Simulation summary

Within RPBE on r2SCAN geometries, vacancy-assisted lithium migration in Ni$_2$Si (space group No. 62) (substitutional on the Ni site, paired with a Ni vacancy, b < a < c setting) (remark: not checked against measurements) is found to have an E$_b$(solute–vacancy), with E$_b$ > 0 for attraction of 0.12 eV.
Within PBEsol on r2SCAN geometries, vacancy-assisted cadmium migration in AlNi (space group No. 221) (on the Ni sublattice, in a pair with one Ni vacancy) (remark: not checked against measurements) is found to have an E$_b$(solute–vacancy), with E$_b$ > 0 for attraction of 0.12 eV.
Vacancy-assisted vanadium migration in NTa (space group No. 189) (on the Ta sublattice, in a pair with one Ta vacancy) was studied in r²SCAN (remark: not checked against measurements; may not be converged with the cell's size), where its E$_b$(solute–vacancy), with E$_b$ > 0 for attraction equals -0.01 eV.
Within optB86b-vdW on r2SCAN geometries, vacancy-assisted tin migration in NV (space group No. 187) (on the N sublattice, in a pair with one N vacancy) (remark: not checked against measurements; a structure wasn't relaxed in its final electronic state) is found to have an E$_b$(solute–vacancy), with E$_b$ > 0 for attraction of 0.76 eV.
Vacancy-assisted yttrium migration in NiSi$_2$ (space group No. 225) (on the Ni sublattice, in a pair with one Ni vacancy) was studied in optB86b-vdW on r2SCAN geometries (remark: not checked against measurements; the host rearranges differently round the pair and the lone vacancy; in the lowest pair an atom of Si has filled the Ni vacancy and left its own site empty), where its E$_b$(solute–vacancy), with E$_b$ > 0 for attraction equals 2.52 eV.
Within PBEsol on r2SCAN geometries, Sc migration by the vacancy mechanism in Pd2Si (space group P-62m) (on Pd's site, paired with a vacancy of Pd) (remark: not checked against measurements) is found to have an E$_b$(solute–vacancy), with E$_b$ > 0 for attraction of 0.14 eV.
Ir migration by the vacancy mechanism in NbN (space group P-6m2) (on Nb's site, paired with a vacancy of Nb) was studied in optB86b-vdW on r2SCAN geometries (remark: not checked against measurements), where its E$_b$(solute–vacancy), with E$_b$ > 0 for attraction equals 1.45 eV.
Within optB86b-vdW on r2SCAN geometries, vacancy-assisted hafnium migration in MoP (space group No. 187) (on the Mo sublattice, in a pair with one Mo vacancy) (remark: not checked against measurements; a structure wasn't relaxed in its final electronic state) is found to have an E$_b$(solute–vacancy), with E$_b$ > 0 for attraction of 0.03 eV.
Within optB86b-vdW on r2SCAN geometries, V migration by the vacancy mechanism in Ti3SiC2 (space group P63/mmc) (on Si's site, paired with a vacancy of Si) (remark: not checked against measurements) is found to have an E$_b$(solute–vacancy), with E$_b$ > 0 for attraction of -0.04 eV.
Vacancy-assisted bismuth migration in AlSc (space group No. 221) (Bi substituting for Sc together with an Sc vacancy as the initial state, whose lowest-energy solute-vacancy complex places Bi on an Al site) was studied in r²SCAN (remark: not checked against measurements; may not be converged with the cell's size; the host rearranges differently round the pair and the lone vacancy), where its E$_b$(solute–vacancy), with E$_b$ > 0 for attraction equals 0.68 eV.
Within optB86b-vdW on r2SCAN geometries, vacancy-assisted silver migration in CZr (space group No. 225) (on the Zr sublattice, in a pair with one Zr vacancy) (remark: not checked against measurements; a lower resting form isn't counted) is found to have an E$_b$(solute–vacancy), with E$_b$ > 0 for attraction of 3.11 eV.
Within r²SCAN, Cd migration by the vacancy mechanism in Ta2C (space group P-3m1) (on Ta's site, paired with a vacancy of Ta) (remark: not checked against measurements) is found to have an E$_b$(solute–vacancy), with E$_b$ > 0 for attraction of 1.12 eV.
Within PBEsol on r2SCAN geometries, vacancy-assisted osmium migration in AlN$_2$Ti (space group No. 141) (ordered alloy, substitutional on the N site, paired with a N vacancy) (remark: not checked against measurements) is found to have an E$_b$(solute–vacancy), with E$_b$ > 0 for attraction of 1.20 eV.
Within RPBE on r2SCAN geometries, vacancy-assisted platinum migration in Al$_3$Ru$_2$ (space group No. 139) (Pt substituting for Al together with an Al vacancy as the initial state, whose lowest-energy solute-vacancy complex places Pt on an Ru site) (remark: not checked against measurements; the host rearranges differently round the pair and the lone vacancy) is found to have an E$_b$(solute–vacancy), with E$_b$ > 0 for attraction of 0.69 eV.
Vacancy-assisted bismuth migration in N$_3$Nb$_4$ (space group No. 139) (on the Nb sublattice, in a pair with one Nb vacancy) was studied in RPBE on r2SCAN geometries (remark: not checked against measurements; the host rearranges differently round the pair and the lone vacancy), where its E$_b$(solute–vacancy), with E$_b$ > 0 for attraction equals 1.78 eV.
Within r²SCAN, vacancy-assisted palladium migration in AlIr (space group No. 221) (on the Ir sublattice, in a pair with one Ir vacancy) (remark: not checked against measurements; the ideal crystal is unstable in this method) is found to have an E$_b$(solute–vacancy), with E$_b$ > 0 for attraction of -0.09 eV.
Vacancy-assisted hafnium migration in Al$_3$Ni$_2$ (space group No. 164) (on the Al sublattice, in a pair with one Al vacancy) was studied in RPBE on r2SCAN geometries (remark: not checked against measurements; the host rearranges differently round the pair and the lone vacancy; in the lowest pair an atom of Ni has filled the Al vacancy and left its own site empty), where its E$_b$(solute–vacancy), with E$_b$ > 0 for attraction equals 0.64 eV.
Vacancy-assisted lanthanum migration in B$_2$Zr (space group No. 191) (on the Zr sublattice, in a pair with one Zr vacancy) was studied in RPBE on r2SCAN geometries (remark: not checked against measurements; may not be converged with the cell's size), where its E$_b$(solute–vacancy), with E$_b$ > 0 for attraction equals 0.02 eV.
Vacancy-assisted calcium migration in Si$_2$Ti (space group No. 63) (Si-site substitution plus Si vacancy, a < c < b cell convention) was studied in optB86b-vdW on r2SCAN geometries (remark: not checked against measurements), where its E$_b$(solute–vacancy), with E$_b$ > 0 for attraction equals 1.42 eV.
Within PBEsol on r2SCAN geometries, vacancy-assisted copper migration in AlOs (space group No. 221) (on the Al sublattice, in a pair with one Al vacancy) (remark: not checked against measurements; in the lowest pair an atom of Os has filled the Al vacancy and left its own site empty) is found to have an E$_b$(solute–vacancy), with E$_b$ > 0 for attraction of 0.21 eV.
Within r²SCAN, vacancy-assisted palladium migration in NbSi$_2$ (space group No. 180) (on the Si sublattice, in a pair with one Si vacancy) (remark: not checked against measurements) is found to have an E$_b$(solute–vacancy), with E$_b$ > 0 for attraction of 0.44 eV.
Vacancy-assisted calcium migration in RuTi (space group No. 221) (Ca substituting for Ru together with an Ru vacancy as the initial state, whose lowest-energy solute-vacancy complex places Ca on an Ti site) was studied in r²SCAN (remark: not checked against measurements; a structure wasn't relaxed in its final electronic state; may not be converged with the cell's size; the host rearranges differently round the pair and the lone vacancy), where its E$_b$(solute–vacancy), with E$_b$ > 0 for attraction equals 0.38 eV.
Vacancy-assisted calcium migration in RuSi (space group No. 221) (on the Si sublattice, in a pair with one Si vacancy) was studied in PBEsol on r2SCAN geometries (remark: not checked against measurements; may not be converged with the cell's size), where its E$_b$(solute–vacancy), with E$_b$ > 0 for attraction equals -0.23 eV.
Vacancy-assisted gallium migration in NZr (space group No. 225) (on the N sublattice, in a pair with one N vacancy) was studied in optB86b-vdW on r2SCAN geometries (remark: not checked against measurements), where its E$_b$(solute–vacancy), with E$_b$ > 0 for attraction equals 0.19 eV.
Within r²SCAN, vacancy-assisted vanadium migration in CNb (space group No. 225) (on the Nb sublattice, in a pair with one Nb vacancy) (remark: not checked against measurements) is found to have an E$_b$(solute–vacancy), with E$_b$ > 0 for attraction of 0.06 eV.
Within RPBE on r2SCAN geometries, Co migration by the vacancy mechanism in IrSi (space group Pnma) (on Si's site, paired with a vacancy of Si, axes b < a < c) (remark: not checked against measurements) is found to have an E$_b$(solute–vacancy), with E$_b$ > 0 for attraction of 0.29 eV.
Vacancy-assisted silicon migration in AlRh (space group No. 221) (on the Al sublattice, in a pair with one Al vacancy) was studied in optB86b-vdW on r2SCAN geometries (remark: not checked against measurements), where its E$_b$(solute–vacancy), with E$_b$ > 0 for attraction equals 0.29 eV.
Vacancy-assisted hafnium migration in Al$_3$Sc (space group No. 221) (Hf substituting for Al together with an Al vacancy as the initial state, whose lowest-energy solute-vacancy complex places Hf on an Sc site) was studied in RPBE on r2SCAN geometries (remark: not checked against measurements; the host rearranges differently round the pair and the lone vacancy), where its E$_b$(solute–vacancy), with E$_b$ > 0 for attraction equals 0.30 eV.
Within optB86b-vdW on r2SCAN geometries, vacancy-assisted osmium migration in Si$_2$W (space group No. 139) (on the W sublattice, in a pair with one W vacancy) (remark: not checked against measurements; may not be converged with the cell's size) is found to have an E$_b$(solute–vacancy), with E$_b$ > 0 for attraction of 0.26 eV.
Vacancy-assisted chromium migration in RhSi (space group No. 62) (substitutional on the Rh site, paired with a Rh vacancy, b < a < c setting) was studied in PBEsol on r2SCAN geometries (remark: not checked against measurements), where its E$_b$(solute–vacancy), with E$_b$ > 0 for attraction equals 0.13 eV.
Within optB86b-vdW on r2SCAN geometries, Mn migration by the vacancy mechanism in Mo2C (space group Pbcn) (on Mo's site, paired with a vacancy of Mo, axes a < c < b) (remark: not checked against measurements) is found to have an E$_b$(solute–vacancy), with E$_b$ > 0 for attraction of 0.19 eV.
Vacancy-assisted iron migration in NTi$_2$ (space group No. 136) (on the Ti sublattice, in a pair with one Ti vacancy) was studied in RPBE on r2SCAN geometries (remark: not checked against measurements), where its E$_b$(solute–vacancy), with E$_b$ > 0 for attraction equals 0.40 eV.